| Crystal | Space group | Functional | Remark | Formation energy from the elements [eV/atom] |
|---|---|---|---|---|
| ordered AlP$_{0.25}$As$_{0.5}$Sb$_{0.25}$ | R3m | vdW-DF-cx | - | -0.4 |
| Na$_2$Zn$_2$SiSe | P4mm | DFT (LDA) | doubtful: it includes the strain energy of another functional's geometry | -0.3 |
| HfCrCN | R3m | rev-vdW-DF2 | doubtful: it includes the strain energy of another functional's geometry | -0.8 |
| ordered InP$_{0.5}$Sb$_{0.5}$ | P$\bar{4}$m2 | DFT (LDA) | - | -0.1 |
| ThIrAl | P$\bar{6}$2m | DFT (LDA) | doubtful: it includes the strain energy of another functional's geometry | -0.9 |
| Sc$_3$InO$_6$ | R3 | DFT-PBE | - | -3.0 |
| SrPbZrTiO$_6$ | P4mm | DFT-r2SCAN | doubtful: it includes the strain energy of another functional's geometry | -3.1 |
| Zr$_3$Nb$_2$Al$_3$ | P6$_3$/mcm | DFT-PBE | doubtful: it includes the strain energy of another functional's geometry | -0.4 |
| TbPr2Ru8Fe3 | Immm | DFT-PBE | - | 0.0 |
| ZnSn3O4 | P4mm | rVV10 | - | -1.3 |
| CuScSe$_2$ | I$\bar{4}$2d | PBE+D2 | doubtful: it includes the strain energy of another functional's geometry | -0.9 |
| ZrWGe | Ima2 | DFT (LDA) | - | -0.2 |
| ordered Ta$_{0.5}$Nb$_{0.5}$ | R$\bar{3}$m | DFT (LDA) | doubtful: it includes the strain energy of another functional's geometry | 0.4 |
| MnMg$_2$In | Fm$\bar{3}$m | MACE-MPA-0 (machine-learned potential) | - | 0.1 |
| In$_2$GaAs$_2$Sb | P$\bar{3}$m1 | DFT-PBE | - | 0.0 |
| ordered Zn$_{0.25}$Cd$_{0.75}$Se | P$\bar{4}$3m | DFT-PBEsol | - | -0.6 |